Calculated properties

Calculations on Ga_Si near the Si₃N₄/Al₀.₂₅Ga₀.₇₅N polar-face interfaces (d = 4.0 Å into a-Si₃N₄ from the metal-polar (0001) Al₀.₂₅Ga₀.₇₅N interface (#1), 4 N nearest neighbours) with HSE06 (remark: one site in one model; shallow levels aren't counted; its rebonding leaves an atom further out short of a bond) yield a stable charge with the Fermi level at the VBM of Al0.25Ga0.75N of 1 e and a stable charge with the Fermi level at the CBM of Al0.25Ga0.75N of -1 e.
Calculations on the reaction Al(CH3CH(CH2)CH3)(dmap)* → Al(dmap)* + CH3CH(CH2)CH3* on Al-terminated NiAl(100) (dmap: 1-dimethylamino-2-propoxide) with r2SCAN+rVV10//rev-vdW-DF2 (remark: this method puts whole depositions too far uphill) yield a reaction energy (each species adsorbed separately) of -0.29 eV.
Calculations on an ordered monolayer of the sulfonic acid C4H10O3S (R-SO3H → RSO3* + H*, R = butyl, H* on a surface anion) on bare wurtzite ZnO(10-10) (3.98 molecules per nm², 2 per cell) with rev-vdW-DF2 (remark: not checked against measurements) yield a reaction energy per molecule (from the uncoated surface and the gas, negative if favourable) of -2.75 eV and a reaction energy per area (from the uncoated surface and the gas, negative if favourable) of -10.9 eV/nm².
Calculations on the gas-phase protolysis GeCl(OCH3)3 + CH3OH → Ge(OCH3)4 + HCl with ωB97X-D3(BJ) yield a reaction entropy at 298 K and 1 bar of -18.0 J/(mol K) and a zero-point contribution to the reaction enthalpy of -10.4 kJ/mol.
Calculations on an Ag interstitial in niobium disilicide (NbSi₂) (space group P6₂22, hexagonal) with r2SCAN (remark: not checked against measurements) yield a solution energy (against bulk Ag) of 4.96 eV.
Calculations on gaseous SbOCl (name: chlorooxoantimony) with G0W0@ωB97X-D3(BJ)//ωB97X-D3(BJ) yield a binding energy of occupied level 1 (counted from the highest, with levels of like energy grouped) of 10.5 eV.
With ωB97X-D3(BJ), we obtain for the gas-phase oxidative addition Ru(cod)(CO)2 + SiH2Cl2 → Ru(SiH2Cl)(cod)Cl(CO)2 (cod: 1,5-cyclooctadiene) a Si-Cl distance (broken bond, in the product) of 2.84 Å, a Si-Cl Mayer bond order (broken bond, in the product) of 0.11, a Ru-Si distance (new bond in the product) of 2.35 Å, a Ru-Si Mayer bond order (new bond in the product) of 0.84, a Ru-Cl distance (new bond in the product) of 2.44 Å and a Ru-Cl Mayer bond order (new bond in the product) of 0.83.
With DD-RSH-CAM, we obtain for interstitial Pd in hexagonal La2O3 (space group P-3m1) a distance from the Pd atom to its nearest neighbour, O (charge -2) of 2.63 Å.
With RPBE//rev-vdW-DF2, we obtain for MoBr₄_ad on the Si termination of tetragonal MoSi₂(112) already bearing Br adatoms at an areal density of 6.5 nm⁻² (A = 1.24 nm²) (remark: the same calculation in rev-vdW-DF2 missed its lab check on clean surfaces; the surface itself rearranges; the layer has a lower arrangement that the search missed) an adsorption energy (negative if bound) of 0.26 eV.
With r2SCAN+rVV10, we obtain for the reaction Zr-O + CH3OH → Zr-OCH3 + H-O of one molecule with one Zr-O bond in amorphous phase of ZrO₂ (one scissile bond of 2.01 Å selected for a low-lying transition state, with 7 O around the target Zr and 2 Zr around the leaving O, whose other bond is at 150° to it) (remark: this method missed its lab check on reaction energies; a learned potential made the glass; other bonds change too; the search is unsure in glasses with a metal; the molecule falls apart with no barrier; includes a lasting rearrangement of the glass) a free energy of reaction (each gas at 1 bar, 25 °C) of 0.44 eV, a free energy of reaction (each gas at 1 bar, 400 °C) of 1.22 eV and a free energy of reaction (each gas at 1 bar, 900 °C) of 2.20 eV.
With harmonic transition-state theory on RPBE//rev-vdW-DF2, we obtain for PH₂* dissociation to PH* + H* at the (111) surface of platinum a log10 of the forward rate constant in s⁻¹ (200 °C) of 10.5, a log10 of the forward rate constant in s⁻¹ (300 °C) of 10.9, a log10 of the forward rate constant in s⁻¹ (400 °C) of 11.2 and a log10 of the backward rate constant in s⁻¹ (300 °C, per site at unit coverages) of 5.4.
Calculations on the gas-phase ligand-exchange reaction GeCl₃CH₃ + Al(CH₃)₃ → GeCl₂(CH₃)₂ + Al(CH₃)₂Cl with PW6B95-D3(BJ)//ωB97X-D3(BJ) (remark: not checked against measurements) yield an activation enthalpy at 298 K (from separated reactants, singlet path) of 44.6 kJ/mol.
Calculations on an O atom (of a hydroxyl; neighbours Ga at 1.92 Å (which has 5 O), In at 2.10 Å (5 O); H at 0.971 Å; 0.97 Å from the defect) at interstitial H (charge +1; as a hydroxyl; nearest metals Ga at 2.4 Å, In at 2.6 Å, Ga at 3.1 Å, Ga at 3.2 Å and In at 3.2 Å) in amorphous oxide of In and Ga in the atomic ratio 1:2 with r2SCAN with a full core hole (remark: such values missed their lab check; a learned potential made the glass; includes a lasting rearrangement of the glass) yield a shift of the onset of the O K-edge absorption (relative to the same atom without the defect) of 2.80 eV and a shift of the centroid of the O K-edge absorption (relative to the same atom without the defect) of 1.17 eV.
With HSE06, we obtain for a Cd substitutional on Si in zinc blende Si₀.₅Ge₀.₅ (an ordered alloy, charge -1, spin 1/2, about Cs symmetry, nucleus: Si with 4 Ge at 2.38 to 2.41 Å, 6.24 Å from the atom with the most spin) (remark: sensitive to the k-mesh; the isotropic part lacks core polarization) a principal ²⁹Si hyperfine value (smallest in size) of -4.66 MHz, a principal ²⁹Si hyperfine value (middle in size) of -4.85 MHz and a principal ²⁹Si hyperfine value (largest in size) of -14.0 MHz.
Calculations on randomly placed Ru atoms on Rh sites in Rh (space group Fm-3m) (5.8 per 100 lattice sites) with r2SCAN on PBEsol geometries yield a rough share of the projected density of states at the Fermi level (on Rh) of 94 % and a rough share of the projected density of states at the Fermi level (on Ru) of 6 %.
Calculations on SiMe3Cl adsorbed on fluorinated MgO(111), with 13.1 bridging F per nm² (molecularly adsorbed at 1.09 per nm²) with HSE06-D3//r2SCAN+rVV10 (remark: not checked against measurements) yield an adsorption energy (negative if bound) of -0.48 eV.
With HSE06, we obtain for a Cd substitutional on Ga paired with a Li interstitial in wurtzite gallium nitride (most stable geometry for each charge state) (remark: it may have changed its form; not checked against measurements) a transition level above the valence band top at +2% biaxial strain in the (001) plane (+1/0) of 0.059 eV.
With r2SCAN+rVV10, we obtain for a C atom (in CH3O3S; bonded to 3 H and S) of reacted MeSO3H (split into CH3O3S (on Ti) and H (on O)) on anatase TiO₂(001) hydroxylated to 4.7 terminal OH groups/nm² (adsorbate coverage of 0.78 per nm²) (remark: the real surface's full reconstruction is left out; other products may be lower) a bond length C-H of 1.09 Å, a bond length C-S of 1.76 Å and a height above the adsorbate-free surface's top heavy atom of 2.7 Å.
Calculations on a free-standing (100) slab, 0.8 nm thick, of copper dialuminide (CuAl₂) (space group I4/mcm, tetragonal) (8-layer slab, Al-terminated on both sides, outermost Al–Al interlayer spacing 1.09 Å before relaxation, ordered Cl adlayer on the top surface at 3.5 atoms/nm², transport along [010] at 300 K) with RPBE on rescaled r2SCAN geometries (remark: not checked against measurements) yield a ballistic conductance per width of 8.18 G₀/nm, a ballistic conductance per cross-sectional area of 0.778 ×10¹⁵ S/m², a ratio to the bulk's ballistic conductance per area of 0.825, a ratio to the bulk's conductivity (at the same constant relaxation time) of 0.676 and a ratio to the clean film's ballistic conductance (along the same crystal direction) of 1.06.
With PBE0-D3(BJ)/SMD//B3LYP-D4, we obtain for the aqueous cleavage of the Ge-O bond of Ge(GeH3)(OH)2-OGeH3 (a cluster model of germanium's native oxide) by HF2⁻ (3 further explicit waters, etchant at 1 mol/L, associative path) (remark: this method missed its lab check; the change with temperature is unreliable) a log10 of the Eyring rate per bond in s⁻¹ (80 °C, 1 mol/L of etchant) of 3.9.
Calculations on an O atom (bonded to 3 In and 1 Zn; 3.10 Å from the defect) at interstitial H (charge -1; as H on metal; nearest metals Zn at 2.0 Å, In at 2.0 Å, Zn at 2.0 Å, Zn at 2.3 Å and Zn at 3.1 Å) in amorphous oxide of In and Zn in the atomic ratio 2:1 with r2SCAN (remark: not checked against measurements; a learned potential made the glass; it may ionize in a larger cell; usually not the lowest form at this charge; without the cell's charged background, about 0.2 eV higher per unit of positive charge; with the core hole its sign may differ) yield an initial-state O 1s binding-energy shift (relative to its element's mean in the defect-free film) of 0.46 eV and an initial-state O 1s binding-energy shift (relative to the same atom without the defect) of 0.01 eV.
With BEEF-vdW on rev-vdW-DF2 geometries, we obtain for an ordered monolayer of the aminosilane C15H36N2Si (O-H* + R-SiMe2(NMe2) → O-SiMe2R* + HNMe2, R = 11-aminoundecyl) on OH-covered (0001) face of α-Al₂O₃ bearing 15.3 bridging OH groups per square nanometre (2.56 molecules per square nanometre, with 2 in the computational cell) (remark: this kind of calculation missed its lab check; such changes were mostly too negative) a change in work function on coating (the step in the vacuum level, with no band bending) of 0.52 eV.
Calculations on a vanadium substitutional on Si in cobalt disilicide (CoSi₂) (space group Fm3̄m, cubic) with PBEsol on r2SCAN geometries (remark: not checked against measurements) yield a solution energy (against bulk V and bulk Si) of 0.32 eV.
Calculations on ordered S-for-Ge substitution (1 per 16 Ge sites) in germanium (Ge) (space group Fd3̄m, cubic) (Ge₁₅S (R3m), uncharged cell) with RPBE yield a mean lattice constant a (of the host's cell) of 5.853 Å.
Calculations on an In atom (bonded to 5 O; to 6 O without the defect; 3.71 Å from the defect) at an O vacancy holding one H (charge -1; as H on metal; the missing O was bonded to 2 In and 1 Ga; nearest metals In at 1.9 Å, In at 2.1 Å, Ga at 2.4 Å, Ga at 3.3 Å and Ga at 3.4 Å) in amorphous multicomponent oxide with In, Ga and Zn cations in a mole ratio of 3:2:1 with HSE06 on r2SCAN geometries (remark: such values missed their lab check, which had only other elements; a learned potential made the glass; it may ionize in a larger cell; metals trap two of the electrons, and in HSE06 such forms are almost never as stable as charge +1) yield a quadrupole coupling C_Q of ¹¹⁵In of 231 MHz.
With LAK on r2SCAN geometries, we obtain for a Ga atom (bonded to 5 O; 2.54 Å from the defect) at interstitial H (charge -1; as a hydroxyl; nearest metals Zn at 2.2 Å, Zn at 2.5 Å, Ga at 2.5 Å, Ga at 2.7 Å and Ga at 2.7 Å) in amorphous oxide of Ga and Zn in the atomic ratio 2:1 (remark: such values missed their lab check; a learned potential made the glass; the structure isn't a minimum in HSE06; metals trap two of the electrons; includes a lasting rearrangement of the glass) a quadrupole coupling C_Q of ⁷¹Ga of 13.6 MHz.
Calculations on Ir on Mg's site in rutile MgF2 (space group P42/mnm) with r2SCAN yield a Bader charge of the Ir atom (defect charge +2) of 2.20 e, a Bader charge of the Ir atom (defect charge +1) of 1.77 e, a Bader charge of the Ir atom (defect charge 0) of 1.27 e, a Bader charge of the Ir atom (defect charge -1) of 0.70 e, a Bader charge of the Ir atom (defect charge -2) of -0.07 e and a Bader charge of the Ir atom (defect charge -3) of -0.75 e.
With r2SCAN on r2SCAN+rVV10 geometries, we obtain for a surface Ir atom (bonded to 9 Ir, and to Cl of the adsorbate; 1.2 Å below the adsorbate-free surface's top heavy atom) beside intact adsorbed GeCl4 on Ir(111) with a quarter monolayer of O adsorbed at fcc hollows in a (2×2) pattern (adsorbate coverage of 0.98 per nm²) (remark: at best metastable, as a reacted form is lower) a Bader charge of Ir (ground state) of 0.09 e and a Bader charge of Ir (with the core hole, counting its charge) of -0.08 e.
With HISS, we obtain for a C substitutional on Si paired with a vacant N site in β-silicon nitride (space group P6₃/m, hexagonal) (N site with Si coordination number 3 and average bond distance 1.74 Å, supercell moment 1 μB for charge -2, 0 μB for charge -3, metastable atomic arrangement for charge -2) (remark: it has rearranged away from the named sites; the same atoms are lower as another defect; such values missed their lab check) an emission width at 0 K (electron capture at charge -2) of 0.55 eV and an emission width at 0 K (hole capture at charge -3) of 0.75 eV.
Calculations on trivalent Si center back-bonded to two Si atoms and one O atom near the Si(001)/Al₂O₃ interface (0.6 Å into the Si from interface 1, the upper (001) face of Si against Al2O3, total charge 0, reaction: among the atoms of Si-H + HCl, a step that breaks Si-H and O-H and forms Si-Cl, Al-O and H-H) with r2SCAN (remark: one path at one site in one model; a more direct path may be much lower; the products have a lower arrangement; only H's modes are counted; not checked against measurements) yield a zero-point correction to the forward barrier (with hydrogen) of -0.088 eV, a zero-point correction to the forward barrier (with deuterium) of -0.063 eV, a zero-point correction to the reverse barrier (with hydrogen) of -0.014 eV, a zero-point correction to the reverse barrier (with deuterium) of -0.010 eV, a zero-point correction to the reaction energy (with hydrogen) of -0.074 eV and a zero-point correction to the reaction energy (with deuterium) of -0.053 eV.
Calculations on Al(CH3)3F adsorbed on Al-terminated Al3Ta(110) precovered with 8.6 C per nm² (1.4 nm² cell) with rev-vdW-DF2 (remark: the surface itself rearranges; the layer rearranges into a lower form than its reference; the layer has a lower arrangement that the search missed; may include a further rebuilding of the surface) yield a work function change on adsorption of -0.40 eV and a highest harmonic wavenumber of the adsorbate of 3050 cm-1.
Calculations on a Ga atom (bonded to 4 O; 3.03 Å from the defect) at an O vacancy (charge 0; the missing O was bonded to 1 Ga and 3 Zn; nearest metals Zn at 1.4 Å, Zn at 1.8 Å, Zn at 1.9 Å, Ga at 3.0 Å and Zn at 3.4 Å) in amorphous oxide of Ga and Zn in the atomic ratio 1:5 with HSE06 on r2SCAN geometries (remark: such values missed their lab check; a learned potential made the glass; includes a lasting rearrangement of the glass) yield a quadrupole coupling C_Q of ⁷¹Ga of 27.2 MHz.